Simulation summary

Crystal, Method, ΔH(298 K) of reaction [eV]
reaction Mo(N(CH3)2)4(g) + 3 BH3(g) → Mo(s) + 3 BH2N(CH3)2(g) + HN(CH3)2(g) + H2(g), CCSD(T) with measured sublimation enthalpies, -6.99